- wurtzite GaN (#186), (F(N) + S(N)) complex, net spin 0 μB at charge +3 and 1 μB at charge +2, in a metastable form at charge +3: HSE (remark: one charge is never the lowest (negative U); the pair isn't bound at some charges; one vibration describes it poorly; such barriers missed their lab check, and real ones can be far lower) ΔEb for hole capture, q = +2 (classical, from potential energy curves along the configuration coordinate) 0.10 eV
- amorphous ZrO2 on amorphous Al2O3, Al atom (bonded to 4 O at 1.77 to 1.87 Å and 1 Al at 2.80 Å; 1.9 Å from the defect's centre; 3.8 Å into the amorphous Al2O3 from the interface) at an O vacancy (charge 0; 4.2 Å into the amorphous Al2O3 from the interface) in a stack: PBEsol ΔSCF on HSE06 geometries (remark: atoms' shifts narrowly missed their lab check; one small model of the interface; the frozen core made Al's shifts 12% off in test molecules) Al 2p core-electron binding energy shift (ΔCEBE), zeroed at the interior average of the amorphous Al2O3 film without the defect -0.49 eV, initial-state contribution to the Al 2p core-level shift relative to the mean line position inside defect-free amorphous Al2O3 -0.03 eV, core-hole relaxation contribution to the Al 2p chemical shift vs. the defect-free a-Al2O3 interior average -0.46 eV
- β-phase Si3N4 (0001) surface with areal densities of 6.0 NH2/nm² and 6.0 NH/nm², band of the Si-N stretch of NH2 bonded to Si (mixed with the motion of the slab's own bonds; the higher in wavenumber of 2 such; 2 modes per cell) at the reacting site after the step Ru(chd)(CO)3 → Ru(chd)(CO)2* + CO (chd = 1,3-cyclohexadiene), 1.5 nm² cell: r²SCAN+rVV10 (remark: such values missed their lab check in r2SCAN+rVV10; the product may have lower forms) lowest harmonic frequency in the band 858 cm⁻¹, harmonic vibrational frequency of the band's highest mode 868 cm⁻¹
- a-InGaZnO (In:Ga:Zn = 3:2:1), Ga atom (bonded to 4 O; 3.58 Å from the defect) at interstitial H (charge -1; as H on metal; nearest metals In at 1.8 Å, In at 1.9 Å, Ga at 2.9 Å, Ga at 3.0 Å and Ga at 3.1 Å): r²SCAN (remark: not checked against measurements; a learned potential made the glass; usually not the lowest form at this charge; includes a lasting rearrangement of the glass; without the cell's charged background, about 0.2 eV higher per unit of positive charge; with the core hole its sign may differ) initial-state Ga 1s core-level binding energy shift relative to the Ga average in the defect-free film 0.39 eV, Ga 1s binding energy shift in the initial-state approximation, relative to the same atom without the defect 0.08 eV
- amorphous In-Zn-O with In:Zn = 1:2, nearest metal to an H on metal at an O vacancy holding two H (charge +2): r²SCAN (remark: such values missed their lab check; a learned potential made the glass) ⁶⁷Zn QCC magnitude (C_Q), avg. of 6 sites where the metal is Zn 19.4 MHz, lower end of the range of ⁶⁷Zn C_Q magnitudes across 6 sites occupied by zinc 10.2 MHz, maximum absolute nuclear quadrupole coupling constant C_Q of zinc-67 among 6 sites where that atom is zinc 30.3 MHz, spread (1 s.d.) in the absolute value of the nuclear quadrupole coupling constant C_Q of ⁶⁷Zn among 6 sites where the atom is zinc 6.9 MHz
- atomic H adsorbed on Si-terminated PtSi(011) (axes b < a < c) precovered with 5.7 F per nm², 1.58 nm² cell: RPBE//rev-vdW-DF2 (remark: the same calculation in rev-vdW-DF2 missed its lab check on clean surfaces; the surface itself rearranges; the layer rearranges into a lower form than its reference; an adsorbed state may be short-lived) formation energy w.r.t. H2 gas 0.20 eV, shift in adsorption energy vs. the clean surface (positive if weaker) 0.80 eV
- amorphous Ga-Zn-O with Ga:Zn = 1:5, Zn atom (neighbours O at 1.96, 1.97, 2.00 and 2.07 Å; nearest metal Zn at 2.67 Å; 2.36 Å from the defect) at interstitial H (charge +1; as a hydroxyl; nearest metals Zn at 2.4 Å, Zn at 2.4 Å, Zn at 2.5 Å, Zn at 2.5 Å and Zn at 2.7 Å): HSE06 ΔSCF on r²SCAN geometries (remark: not checked against measurements; a learned potential made the glass; without the cell's charged background, about 0.2 eV higher per unit of positive charge) Zn 2p core-level binding energy shift relative to the Zn average in the defect-free film 0.05 eV
- amorphous In-Zn-O with In:Zn = 2:1, In atom (bonded to 5 O; to 6 O without the defect; 3.81 Å from the defect) at an O vacancy holding one H (charge +1; as H on metal; the missing O was bonded to 2 In and 2 Zn; nearest metals Zn at 1.8 Å, Zn at 2.0 Å, In at 2.1 Å, In at 3.0 Å and In at 3.7 Å): r²SCAN (remark: such values missed their lab check, which had only other elements; a learned potential made the glass; includes a lasting rearrangement of the glass) ¹¹⁵In C_Q -201 MHz, asymmetry parameter η of the electric field gradient tensor 0.47
- bare rutile TiO2(110), ordered monolayer of the carboxylic acid C9H18O2 (R-COOH → RCOO* + H*, R = octyl, H* on a surface anion), 3.49 molecules per nm², 2 per cell: rev-vdW-DF2 (remark: this kind of calculation missed its lab check; sensitive to the slab's thickness) monolayer thickness d between the uppermost atoms of the uncoated substrate and of the molecules, neglecting H 8.0 Å
- amorphous Ga-Zn-O with Ga:Zn = 5:1, O atom (bonded to 3 Ga; 3.23 Å from the defect) at interstitial H (charge -1; as H on metal; nearest metals Ga at 1.7 Å, Ga at 1.8 Å, Ga at 2.8 Å, Ga at 3.0 Å and Ga at 3.6 Å): r²SCAN (remark: not checked against measurements; a learned potential made the glass; usually not the lowest form at this charge; includes a lasting rearrangement of the glass; without the cell's charged background, about 0.2 eV higher per unit of positive charge; with the core hole its sign may differ) initial-state O 1s core-level binding energy shift relative to the O average in the defect-free film -0.26 eV, O 1s binding energy shift in the initial-state approximation, relative to the same atom without the defect -0.60 eV
- lanthanum-doped tetragonal HfO2 (space group P42/nmc) with La on 12.5% of its cation sites and compensating vacancies on 3.12% of its O sites, clamped to the polar phase's (001) plane at +2% biaxial strain, in its own lowest orientation, one quasi-random Hf28La4O62 cell: HSE06 on r²SCAN+rVV10 geometries (remark: the same calculation in r2SCAN+rVV10 missed its lab check; the polar phase is strongly distorted; the tetragonal cell is distorted, and is tetragonal only on average) ΔE relative to the polar Pca2_1 film -12.8 meV per formula unit
- substitutionally Mo-doped MgZnO2 (Pmc21), Mo_Zn on 3.12% of the Zn sites, 6.6×10²⁰ cm⁻³, ordered alloy, periodic array of neutral dopants, at the undoped r2SCAN lattice, site symmetry 1, no spin-orbit coupling: TASK on r²SCAN geometries (remark: not checked against measurements; another form is close in energy, and other methods may prefer it; its carriers are neither clearly free nor bound) theoretical mean energy of the lowest majority-channel Mo d in-gap level relative to the valence band top 2.32 eV, theoretical bottom of the lowest majority-spin Mo d level in the gap (above the valence band edge) 2.32 eV, theoretical upper edge of the lowest majority-spin Mo d gap state, relative to the VBM 2.32 eV, filling of the lowest in-gap Mo d level (majority spin) 100 %, share on Mo of the lowest majority-spin Mo d level in the gap 80 %
- Mo (#229), pair of substitutional Cu and S atoms on the Mo sublattice, 108-site supercell, 2.36 Å apart, on lattice sites 2.73 Å apart, sharing no host neighbours: RPBE on rescaled r²SCAN geometries (remark: the same calculation in r2SCAN missed its lab check on indium's pairs in Cu and Ag; may not be converged with the k-mesh) pair binding energy (positive when binding is favorable) -0.016 eV
- hydroxylated m-ZrO2(001) surface with 7.5 nm⁻² of bridging OH, reaction O-Ta(NMe2)4* + H2O → O-Ta(NMe2)3(OH)* + HNMe2 (co-reactant's ligand exchange; following O-H* + Ta(NMe2)5 → O-Ta(NMe2)4* + HNMe2; the grafted Ta is bonded to two O of the surface), 1.07 nm² cell: r²SCAN+rVV10 ZPE contribution to the adsorption energy of the intact reactant 0.11 eV, ZPE correction to the reaction energy from separated reactants to separated products 0.02 eV
- A-La2O3, N(O) center, net spin 1 μB at charge +4 and 2 μB at charge +3, in a metastable form at charge +4: DD-r²SCAN (remark: may be a broken-symmetry spin state; one charge is never the lowest (negative U); the host also self-traps holes; such values missed their lab check) vertical optical ionization energy, hole to the valence band, initial charge state +4 1.82 eV
- 4H-SiC, (Al(Si) + F(i)) complex, on the hexagonal site of Si, net spin 0 μB at charge 0 and 1 μB at charge -1, in a metastable form at charge 0: HISS (remark: one charge is never the lowest (negative U); this method missed its lab check) (0/-) CTL above the VBM 2.28 eV, (0/-) CTL below the CBM 1.40 eV
- hydroxylated m-HfO2(-111) with 2.3 terminal OH, 2.3 bridging OH and 2.3 H2O per nm², C atom (in C5H7O2; bonded to O and 2 C; one of 2 alike) of reacted acetylacetone (enol) (split into C5H7O2 (on Hf) and H (on O)), coverage 0.76 per nm²: PBEsol ΔSCF on r²SCAN+rVV10 geometries (remark: not checked against measurements; other products may be lower) core-level C 1s binding-energy shift relative to C bonded to O and 2 C in gaseous Hacac, C-O 1.25 Å, C-C 1.43 to 1.50 Å -1.07 eV
- amorphous Zr2Al2O7, one H2 molecule, at one cell's bottleneck, centred 1.3 Å from the nearest atom of the undisturbed glass, closest contact H to O 1.61 Å: transition-state theory on r²SCAN+rVV10 (remark: not checked against measurements; a learned potential made the glass; bonds of the glass change; for the intact gas, which may also react with the glass; the gas reacts beyond the saddle; uncertain by an order of magnitude or more; a real film may be far more permeable) common logarithm of that cell's permeation coefficient in mol/(m s Pa) for a dilute gas at 25 °C -55.1, common logarithm of that cell's permeation coefficient in mol/(m s Pa) for a dilute gas at 200 °C -39.9, common logarithm of that cell's permeation coefficient in mol/(m s Pa) for a dilute gas at 400 °C -32.2
- pristine (010) facet of Pnma NiSi (smallest lattice constant b), surface Si atom (bonded to 4 Ni and Si, and to C of the adsorbate; 0.1 Å above the adsorbate-free surface's top heavy atom) beside intact adsorbed Cr(CO)6, coverage 0.89 per nm²: r²SCAN+rVV10 (remark: the thin slab distorts; the surface is metastable, as it has a lower form; at best metastable, as a reacted form is lower) d_min(Si–Ni) 2.27 Å, largest bond length d(Si–Ni) 2.51 Å, bonded Si–Si distance 2.56 Å, r(Si_surf–C_ads) 1.88 Å
- gas-phase dissociative ionization e⁻ + ZnEt2(NH3) → ZnEt(NH3) + C2H5⁺ + 2 e⁻: CCSD(T)//ωB97X-D3(BJ) (remark: not checked against measurements) 0 K thermochemical threshold energy 11.09 eV
- S on O's site near the interface of amorphous HfO2 on monolayer MoS2, 1.2 Å into the amorphous HfO2 from interface 1, at a site bonded to 3 Hf: TASK (remark: one site in one model; includes a wider rearrangement of the stack; the same calculation in HSE06 missed its lab check) U_eff (q = +1) -0.31 eV
- interstitial H near the interface of SiO2 on relaxed Si0.25Ge0.75(001), 1.5 Å into the amorphous SiO2 from interface 2, bonded to 1 O at charge +1, bonded to 1 Si at charge -1: HISS (remark: one site in one model; the H stays a proton, with its electrons on the stack's own atoms; its depth differs with its charge; the same calculation in HSE06 missed its lab check) energy of the 0/-1 transition level relative to the valence-band edge of Si0.25Ge0.75 0.88 eV
- Hf diffusion along the coincidence interface of Cu(111) with Ti-terminated TiN(111), matched at 4:3 surface cells, rotated by 30°, TiN strained by -2.4% and -2.4%: GGA-PBEsol (remark: the same calculation in r2SCAN missed its lab check; an idealized interface) segregation energy relative to the most stable site in bulk Cu (negative = favourable) -0.04 eV
- non-crystalline SiOₓ of composition x = 1.5 (Si44O66 cell), one NH3 molecule, at one cell's lowest site, centred 2.47 Å from the nearest atom of the undisturbed glass, closest contact N to Si 2.18 Å: r²SCAN+rVV10 (remark: not checked against measurements; the glass is a bond-switching model) incorporation energy relative to the isolated gas species (negative if bound) -0.69 eV, ZPE correction to the solution energy 0.13 eV
- TaN (P-6m2), Fe migration by the interstitial mechanism: RPBE on r²SCAN geometries local magnetic moment on Fe in the transition state 0.72 μB
- (2×2)-O/Ru(0001) (0.25 ML, hcp hollow), C atom (in C8H20N2Si; bonded to N and 3 C; C-N 1.47 Å, C-C 1.53 Å) of reacted SiH2(NHtBu)2 (split into C8H20N2Si (on O and Ru) and 2 × H (on Ru)), coverage 0.57 per nm²: r²SCAN+rVV10 (remark: other products may be lower) height relative to the topmost heavy atom of the surface before adsorption 3.2 Å
- gas-phase dissociative electron attachment e⁻ + La(NH2)(NMe2)2 → La(NH2)(NMe2) + NMe2⁻: ωB97M-V//ωB97X-D3(BJ) (remark: not checked against measurements) 0 K thermochemical threshold energy 3.05 eV
- product complex of the gas-phase ligand exchange Rh(Me-amd)(CO)2 + GeH4 → RhH(CO)2 + GeH3N(C(CH3)(NCH3))(CH3), singlet; Me-amd: N,N'-dimethylacetamidinate: r²SCAN-D4//ωB97X-D3(BJ) (remark: not checked against measurements) enthalpy minus the summed enthalpies of the isolated reactants, all at 298 K -2.8 kJ/mol
- Ir (#225), randomly distributed substitutional Br on Ir sites, 2.9 per 100 lattice sites: r²SCAN on PBEsol geometries density of states at the Fermi level 0.87 states/(eV atom)
- 2H-AlN, Sb(N) center, net spin 1 μB at charge +1 and 0 μB at charge 0: DD-r²SCAN (remark: such values missed their lab check) free-to-bound emission linewidth at 0 K (electron capture in charge state +1) 0.53 eV
- O vacancy near the HfO2-on-Si(001) interface after H addition to the defect, 2.7 Å into the amorphous HfO2 from interface 1, the upper (001) face of Si against HfO2: r²SCAN (remark: one site in one model; a nearby site is lower; a lower state of another sort isn't counted; a lower structure may be missing; not checked against measurements) E_bind (isolated H atom reference, EF = EV + Eg/2 of Si, > 0 if bound) 2.75 eV, hydrogen binding energy referenced to the free atom for a Fermi level at the silicon conduction band edge (positive when bound) 3.13 eV
- alpha-Al2O3 (#167), (Ca(Al) + Ge(Al)) complex, charge +1, spin 1/2, about C1 symmetry, nucleus: Ca with 6 O at 2.06 to 2.37 Å, part of the defect, 4.08 Å from the atom with the most spin: HSE (remark: the isotropic part lacks core polarization) smallest-magnitude principal value of the ⁴³Ca hyperfine tensor -8.69 MHz, Ca-43 hyperfine principal value with the intermediate modulus -8.70 MHz, largest principal ⁴³Ca hyperfine interaction constant by absolute value -19.2 MHz